First-principles data

Crystal, Case, Functional, Remark, Result
"BP:S (F-43m, [S] = 2.7×10²¹ cm⁻³, 6.25% of the P sublattice)", "periodic neutral impurities, r2SCAN lattice of the undoped host, spin-orbit coupling neglected", HSE06 on r²SCAN geometries, this method missed its lab check, calculated band gap change of the undoped host at the same electron concentration in a jellium background -0.070 eV; optical effective mass of the undoped host with the same number of electrons added in a jellium background 0.426 m0; intraband plasma frequency of the pure host at equal electron doping with a homogeneous neutralizing background 2.95 eV
InN (P63mc) with S on 2.78% of the N sites (8.9×10²⁰ cm⁻³), "periodic array of neutral dopants, at the undoped r2SCAN lattice, no spin-orbit coupling", HSE06 on r²SCAN geometries, this method missed its lab check, "calculated band gap change of the undoped host at the same electron concentration in a jellium background -0.088 eV; increase in the optical gap ΔE_g,opt (undoped host, equal electron density in jellium) 1.678 eV; optical effective mass of the undoped host with the same number of electrons added in a jellium background 0.381 m0; intraband plasma frequency of the pure host at equal electron doping with a homogeneous neutralizing background 1.80 eV"